{"formula": "zinc-blende GaAs", "sg": "F-43m", "case": "Se on As's site next to a vacancy of Ga, charge -1, spin 1/2, about Cs symmetry, nucleus: Se with 3 Ga at 2.48 Å, part of the defect, 3.8 Å from the atom with the most spin", "xc": "r2SCAN on HSE06 geometries", "remark": "probably depends on the cell's size; the isotropic part lacks core polarization; in a test radical the isotropic part was over 25% off the all-electron value", "isotropic part of the ⁷⁷Se hyperfine interaction [MHz]": -0.43, "⁷⁷Se anisotropic HFCC A_dip (A∥ = A_iso + 2A_dip) [MHz]": 2.74}
{"formula": "BN in the cubic F-43m structure with 6.25% of the B atoms replaced by Zn (5.3×10²¹ cm⁻³)", "case": "periodic array of neutral dopants, at the undoped r2SCAN lattice, no spin-orbit coupling", "xc": "r²SCAN", "remark": "not checked against measurements; its carriers are neither clearly free nor bound", "ΔE_C on doping (host-core aligned) [eV]": 0.236, "retained spectral weight at the conduction band minimum (CBM) [%]": 92, "atom-projected weight of Zn at the conduction band edge E_C [%]": 9.6}
{"formula": "GaSb", "sg": "F-43m", "case": "in shear on (001) along [100], other stresses relaxed", "xc": "r²SCAN", "normal strain ε_n across the shear plane at γ = 1.4% [%]": 0.0, "normal strain ε_n across the shear plane at γ = 3.5% [%]": 0.1, "normal strain ε_n across the shear plane at γ = 7% [%]": 0.5, "normal strain ε_n across the shear plane at γ = 10.5% [%]": 1.1, "normal strain ε_n across the shear plane at γ = 14% [%]": 1.8, "normal strain ε_n across the shear plane at γ = 17.5% [%]": 2.6}
{"formula": "reaction MoCp(CO)2(NO)* → Mo(CO)2(NO)* + (Cp)* on Mo(110) precovered with 4.6 NH per nm²", "case": "1.75 nm² cell", "xc": "optB88-vdW//rev-vdW-DF2", "remark": "the same calculation in rev-vdW-DF2 missed its lab check on clean surfaces' barriers; the barrier may be far too high, as the path may not begin at the reactant's lowest pose; DFT didn't follow the whole path; the clean surface's value is doubtful", "ΔΔE_TS (covered − clean, each vs. gas phase) [eV]": 0.63}
{"formula": "interstitial O near the interface of amorphous HfO2 on amorphous InGa3Zn2O8", "case": "5.9 Å into the amorphous InGa3Zn2O8 from interface 1, bonded to 1 Ga + 1 O + 1 Zn at charge 0, bonded to 3 Ga at charge -2", "xc": "r²SCAN", "remark": "one site in one model; a metastable level in HSE06; the glass itself may hold the carrier; the defect moves or rebonds away from this site; its depth differs with its charge; the same calculation in HSE06 missed its lab check", "(0/-1) charge transition level above the a-InGa₃Zn₂O₈ VBM [eV]": 1.14}
{"formula": "the reaction SiHBr2* → SiBr2* + H* on Si-terminated HfSi(210) (axes b < c < a)", "xc": "RPBE//rev-vdW-DF2", "activation barrier relative to the adsorbed reactant [eV]": 0.89}
{"formula": "amorphous InGaZnO_x (In/Ga/Zn molar ratio 1/3/2)", "case": "O atom (bonded to 2 In and 2 Zn; to 2 In and 1 Ga without the defect; 3.05 Å from the defect) at interstitial H (charge -1; as a hydroxyl; nearest metals Ga at 2.3 Å, Zn at 2.4 Å, Zn at 2.7 Å, In at 2.8 Å and Ga at 2.8 Å)", "xc": "LAK on r2SCAN geometries", "remark": "such values missed their lab check; a learned potential made the glass; metals trap two of the electrons, and in HSE06 such forms are almost never as stable as charge +1; includes a lasting rearrangement of the glass; the sign means little, as η is near 1", "¹⁷O quadrupole coupling constant (C_Q) [MHz]": -3.59}
{"formula": "amorphous InGaZnO_x (In/Ga/Zn molar ratio 10/1/1)", "case": "O atom (bonded to 2 In and 1 Zn; 2.82 Å from the defect) at an O vacancy with one H 3.3 Å away (charge -1; as H on metal; the missing O was bonded to 2 Ga and 1 Zn; the metals nearest to the vacant site are Ga at 1.6 Å, In at 2.0 Å, Ga at 2.2 Å, Zn at 3.3 Å and In at 3.7 Å)", "xc": "HSE06 on r2SCAN geometries", "remark": "such values missed their lab check; a learned potential made the glass; it may ionize in a larger cell; metals trap two of the electrons, and in HSE06 such forms are almost never as stable as charge +1; includes a lasting rearrangement of the glass", "¹⁷O quadrupole coupling constant (C_Q) [MHz]": -3.60}
{"formula": "amorphous InGaZnO_x (In/Ga/Zn molar ratio 3/2/1)", "case": "O atom (bonded to 2 In and 1 Ga; 2.75 Å from the defect) at interstitial H (charge -1; as a hydroxyl; nearest metals In at 2.6 Å, Zn at 2.6 Å, In at 2.7 Å, Ga at 2.8 Å and Ga at 3.0 Å)", "xc": "r²SCAN", "remark": "such values missed their lab check; a learned potential made the glass; it may ionize in a larger cell; metals trap two of the electrons, and in HSE06 such forms are almost never as stable as charge +1", "¹⁷O quadrupole coupling constant (C_Q) [MHz]": 5.89, "quadrupolar asymmetry parameter η_Q": 0.41}
{"formula": "amorphous HfO₂ with 6.7 OH/nm²", "case": "band of the Hf-O stretch of O bonded to Hf and Mo (the lower in wavenumber of 2 such; one mode per cell) at the reacting site after the step O-H* + MoO2Cl2 → O-MoO2Cl* + HCl, 1.2 nm² cell", "xc": "rev-vdW-DF2", "remark": "one small patch, and a learned potential made the glass; the product may have lower forms", "average bond length for the stretching mode [angstrom]": 2.156}
{"formula": "TMS-functionalized α-cristobalite SiO₂(101) with 2.4 O-TMS and 2.4 OH per nm²", "case": "C atom (in a molecule with no bond to the surface; bonded to 2 C; one of 2 alike) of intact adsorbed 3-hexyne, coverage 0.61 per nm²", "xc": "PBEsol ΔSCF on r2SCAN+rVV10 geometries", "remark": "its lab check passed, but had no case like this; one of several forms of this termination; at best metastable, as a reacted form is lower", "C 1s core-level binding energy (CLBE, from the surface's pre-adsorption vacuum level, aligned to one measured peak) [eV]": 289.53}
{"formula": "Sr adatom on a free-standing 1H-NbS₂ monolayer with a V_S2 column vacancy (top and bottom S of the same column missing)", "xc": "r2SCAN+rVV10 on rev-vdW-DF2 geometries", "remark": "this method missed its lab check; noisy, as this method makes the sheet falsely magnetic; a lower state that displaces an atom of the sheet isn't counted; a site away from the opening is lower", "binding energy at the most stable site, relative to the free atom (positive = bound) [eV]": 5.18, "ΔE at the most stable site, relative to an adatom on the defect-free sheet [eV]": 0.14}
{"formula": "monoclinic ZrO2", "sg": "P21/c", "case": "Ga on Zr's site next to Ga on Zr's site, charge -1, spin 1/2, about C1 symmetry, nucleus: O with 2 Zr at 2.02 to 2.04 Å and 1 Ga at 2.07 Å, 2.56 Å from the atom with the most spin", "xc": "r2SCAN on HSE06 geometries", "remark": "this charge is never the stable one; in a test radical the isotropic part was over 25% off the all-electron value", "¹⁷O A_iso [MHz]": -10.3, "¹⁷O anisotropic hfi parameter (A∥ − a)/2 [MHz]": -9.72}
{"formula": "Cl on O's site in amorphous In-Zn oxide (In:Zn = 2:1)", "case": "at an O site originally bonded to Zn at 1.96 Å, Zn at 2.04 Å, In at 2.13 Å, In at 2.20 Å", "xc": "HSE", "remark": "a learned potential made the glass; not checked against measurements; one site in one model", "Fermi level, counted upwards from the conduction band minimum, at which the ion takes two electrons and parts into a neutral O vacancy and a distant ion (charge +1) [eV]": 0.87}
{"formula": "adsorbed Co(CH₂CHCH₂)(CO)₃ on CoSi(100) (mixed Co/Si termination, 14.1 Si/nm² preadsorbed)", "case": "1.56 nm² cell", "xc": "rev-vdW-DF2", "remark": "this method missed its lab check on clean surfaces; the surface itself rearranges; an adsorbed state may be short-lived", "coverage-induced change in adsorption energy from the clean surface (positive if weaker) [eV]": 1.08}
{"formula": "amorphous InGaZnO_x (In/Ga/Zn molar ratio 2/1/2)", "case": "Ga atom (bonded to 4 O; 3.81 Å from the defect) at an O vacancy (charge 0; the missing O was bonded to 3 In and 1 Zn; nearest metals In at 1.7 Å, Zn at 1.8 Å, In at 2.1 Å, In at 2.6 Å and Zn at 3.5 Å)", "xc": "r²SCAN", "remark": "such values missed their lab check; a learned potential made the glass", "gallium-71 quadrupolar coupling C_Q [MHz]": -16.3, "quadrupolar asymmetry parameter η_Q": 0.85}
{"formula": "TiN", "sg": "Fm3̄m", "case": "ordered substitutional alloy with F occupying 1/8 of the N sites, neutral Ti8N7F cell of symmetry Fm-3m, in tension along [100], other stresses relaxed", "xc": "r²SCAN", "E_strain at tensile strain ε = 15% [meV per atom]": 171.9, "E_strain at tensile strain ε = 17.5% [meV per atom]": 209.3}
{"formula": "amorphous GeSe2", "case": "one HF molecule, at one cell's lowest site, centred 2.86 Å from the nearest atom of the undisturbed glass, closest contact H to Se 2.14 Å", "xc": "r2SCAN+rVV10", "remark": "not checked against measurements; a learned potential made the glass", "E_sol (vs. free gas, < 0 if bound) [eV]": -0.61, "vibrational zero-point contribution to the solution energy E_sol [eV]": 0.05}
{"formula": "the aqueous cleavage of the Ti-N bond of Ti(NH2)3-NHTi(NH2)3 (a cluster model of a nitrogen-rich nitride of Ti) by OH⁻", "case": "3 further explicit waters, etchant at 1 mol/L, hydrolysis", "xc": "PBE0-D3(BJ)/SMD//B3LYP-D4", "remark": "this method missed its lab check; the metal has fewer neighbors than in many solids, so may react far more easily than its film; the metal may hold too few waters; ωB97M-V's barriers on metals are below measured ones; forms with a further bridge, which can be much lower, were left out", "log10 k (Eyring, per bond, k in s⁻¹, 25 °C, 1 M etchant)": 8.0}
{"formula": "monoclinic (P21/c) HfO2 with La on 6.25% of the cation sites and compensating vacancies on 1.56% of the O sites", "case": "clamped to the polar phase's (111) plane at +3% biaxial strain, in its own lowest orientation, one quasi-random Hf30La2O63 cell", "xc": "DFT-LDA", "remark": "not checked against measurements", "mean static dielectric constant at fixed strain": 19.3, "out-of-plane static permittivity at fixed strain, long axis about 55° and twofold axis about 55° from the film normal, with the normal inside the obtuse monoclinic angle": 19.3, "ε_∞ (mean)": 5.09, "smallest eigenvalue of the static ε_r tensor at zero strain change": 16.2, "intermediate principal static dielectric constant (strain-clamped)": 19.9, "largest principal low-frequency dielectric constant, clamped (fixed strain)": 21.9}
{"formula": "saddle point for gas-phase formation of Ti(SiClF₂)(CH₃)Cl₂ from Ti(CH₃)Cl₃ and SiF₂ by insertion", "case": "singlet path", "xc": "ωB97X-D3(BJ)", "Ti···Cl separation in the bond undergoing cleavage [angstrom]": 2.32, "Mayer bond index of the breaking Ti···Cl bond": 0.82, "interatomic distance R(Ti-Si) of the incipient bond [angstrom]": 2.78, "Mayer bond index for the forming Ti-Si bond": 0.52, "interatomic distance R(Si-Cl) of the incipient bond [angstrom]": 2.66, "Mayer bond index for the forming Si-Cl bond": 0.34}
{"formula": "Ge-doped InSb (F-43m, 4.5×10²⁰ cm⁻³, 3.12% of In sites substituted)", "case": "periodic array of neutral dopants, at the undoped r2SCAN+rVV10 lattice, no spin-orbit coupling", "xc": "r²SCAN", "remark": "the same calculation in HSE06 missed its lab check; the doped cell's gap is inverted", "theoretical bandgap shift upon doping, measured between the host-like band edges [eV]": -0.196}
{"formula": "Si-H/NH-terminated β-Si₃N₄(0001) at 6.0 and 6.0 nm⁻² respectively", "case": "etch step (*N)2(*NH)SiH + H2O(g) → (*N)2SiH(OH)···*NH2 (H2O adding across the Si-N back bond (to *NH)), 1.50 nm² cell", "xc": "r2SCAN+rVV10", "bond length d_Si–O in the product for the bond formed in the reaction [angstrom]": 1.72, "bond length d_N–H in the product for the bond formed in the reaction [angstrom]": 1.02}
{"formula": "H_O in the TiN(001)/a-Al₂O₃/TiN(001) stack with 5.2 excess O per nm²", "case": "8.8 Å from the electrode's outer plane at interface 1, in the amorphous Al2O3, at a site bonded to 3 Al, 8.6×10¹³ per cm²", "xc": "LAK", "remark": "one site in one model; includes another atom's leaving its site", "charge state of the defect when the electrode sets the Fermi level [e]": 1, "number of electrons transferred from the defect to the electrode (Bader)": 0.36, "Bader effective charge of the H atom (negative = electrons gained) [e]": -0.82}